Simulation summary

Calculations on Ta6Pd7 [R-3m] (on the lattice of Ta6Ni7) with PET-OMat-S (machine-learned potential) yield a second-order elastic constant C44 of 91.06 GPa, a ν_VRH of 0.365, a longitudinal wave speed c_L in a polycrystal of 5.991 km/s, a transverse elastic wave velocity in the polycrystal of 2.762 km/s and an elastic Debye temperature θ_D of 385.7 K.